First-principles data

According to r2SCAN, La3ScAg4 (P4/mmm) has a nearest neighbours (Sc–Ag) of 2.98 Å and a nearest neighbours (La–Ag) of 3.27 Å. At the r2SCAN level, monoclinic double perovskite Sr2GdTaO6 shows a nearest neighbours (Ta–O) of 2.00 Å, a nearest neighbours (Gd–O) of 2.28 Å and a nearest neighbours (Sr–O) of 2.51 Å. According to r2SCAN, Nd5Si3C (P63/mcm) has a nearest neighbours (Nd–C) of 2.59 Å and a nearest neighbours (Nd–Si) of 3.14 Å. At the r2SCAN level, Ti8Al4CO3 (P-3m1) shows a nearest neighbours (Ti–C) of 2.07 Å, a nearest neighbours (Ti–O) of 2.13 Å and a nearest neighbours (Ti–Al) of 2.77 Å. At the r2SCAN level, Sr2Au4ZnAl3 (P-4m2) shows a nearest neighbours (Au–Al) of 2.56 Å, a nearest neighbours (Au–Zn) of 2.63 Å and a nearest neighbours (Sr–Zn) of 3.43 Å. According to r2SCAN, KPt3AlO8 (Cm) has a nearest neighbours (Al–O) of 1.86 Å, a nearest neighbours (Pt–O) of 1.97 Å and a nearest neighbours (K–O) of 2.88 Å. According to r2SCAN, SrIrGa2 (P63/mmc) has a nearest neighbours (Ir–Ga) of 2.54 Å and a nearest neighbours (Sr–Ga) of 3.27 Å. According to r2SCAN, Sr2MgPt2Al (Ibam) has a nearest neighbours (Pt–Al) of 2.54 Å, a nearest neighbours (Mg–Pt) of 2.71 Å and a nearest neighbours (Sr–Pt) of 3.18 Å. According to r²SCAN+rVV10, C5H12AlN (P21/c) has a nearest neighbours (H–C) of 1.09 Å, a nearest neighbours (N–C) of 1.49 Å and a nearest neighbours (H–Al) of 1.60 Å. At the r²SCAN+rVV10 level, Tl3Np3ZrS8 (R-3m) shows a nearest neighbours (Zr–S) of 2.60 Å, a nearest neighbours (Np–S) of 2.77 Å and a nearest neighbours (Tl–S) of 3.19 Å. According to r2SCAN, Sr2Pd5Cu2Bi (P4/mbm) has a nearest neighbours (Pd–Cu) of 2.56 Å, a nearest neighbours (Sr–Cu) of 2.84 Å and a nearest neighbours (Pd–Bi) of 2.96 Å. At the r2SCAN level, Y2Cu2Au (C2/m) shows a nearest neighbours (Cu–Cu) of 2.48 Å, a nearest neighbours (Cu–Au) of 2.56 Å and a nearest neighbours (Y–Cu) of 2.94 Å. At the r²SCAN+rVV10 level, C14H15Cl2HgN3 (P-1) shows a nearest neighbours (H–C) of 1.08 Å, a nearest neighbours (N–C) of 1.30 Å, a nearest neighbours (C–C) of 1.37 Å, a nearest neighbours (N–Hg) of 2.17 Å, a nearest neighbours (Hg–Cl) of 2.37 Å and a nearest neighbours (H–Cl) of 2.58 Å. At the r2SCAN level, Pd5Pt6Sb (Immm) shows a nearest neighbours (Pd–Pt) of 2.76 Å, a nearest neighbours (Pt–Pt) of 2.77 Å, a nearest neighbours (Pd–Sb) of 2.78 Å and a nearest neighbours (Pd–Pd) of 2.79 Å. According to r2SCAN, coldwellite (Pd3Ag2S) has a nearest neighbours (Pd–S) of 2.30 Å and a nearest neighbours (Ag–Ag) of 2.75 Å. According to r2SCAN, FeNi9Al2 (P4/mmm) has a nearest neighbours (Fe–Ni) of 2.47 Å, a nearest neighbours (Ni–Ni) of 2.47 Å and a nearest neighbours (Ni–Al) of 2.49 Å. According to r2SCAN, Cu2MnS3 (C2/m) has a nearest neighbours (Cu–S) of 2.24 Å and a nearest neighbours (Mn–S) of 2.35 Å. According to r²SCAN+U, Ho5V2O12 (P-1) has a nearest neighbours (V–O) of 1.80 Å and a nearest neighbours (Ho–O) of 2.25 Å. According to r²SCAN+rVV10, ordered LaSe0.25S0.75 (Cmmm) has a nearest neighbours (La–S) of 2.89 Å and a nearest neighbours (La–Se) of 3.03 Å. According to r2SCAN, WFePd6 (P4/mmm) has a nearest neighbours (Pd–Pd) of 2.72 Å, a nearest neighbours (W–Pd) of 2.72 Å and a nearest neighbours (Fe–Pd) of 2.75 Å. According to r²SCAN+rVV10, KNaPb2As2 (P3m1) has a nearest neighbours (Pb–As) of 2.81 Å, a nearest neighbours (Na–As) of 2.97 Å and a nearest neighbours (K–As) of 3.21 Å. At the r2SCAN level, Ca2MgCu6 (P-3m1) shows a nearest neighbours (Cu–Cu) of 2.44 Å, a nearest neighbours (Mg–Cu) of 2.70 Å and a nearest neighbours (Ca–Cu) of 3.04 Å. According to r²SCAN+U, Mn3Ti3Te2O16 (Cm) has a nearest neighbours (Ti–O) of 1.88 Å, a nearest neighbours (Te–O) of 1.89 Å and a nearest neighbours (Mn–O) of 1.90 Å. At the r2SCAN level, Pd6Au5Te (Immm) shows a nearest neighbours (Pd–Te) of 2.64 Å and a nearest neighbours (Pd–Au) of 2.72 Å.